Computed values

Ce2 Mn1 N3 in No. 71 / PBEsol / modulus of rigidity: 108 GPa / elastic modulus: 272 GPa
Al2 Ca1 Mg1 N6 Si2 in No. 1 / r2SCAN / modulus of rigidity: 111 GPa / elastic modulus: 277 GPa
ThCr2Si2-type SmIr2Si2 / r2SCAN / modulus of rigidity: 115 GPa / elastic modulus: 285 GPa
K1 Lu1 O2 in No. 166 / r2SCAN / modulus of rigidity: 61 GPa / elastic modulus: 151 GPa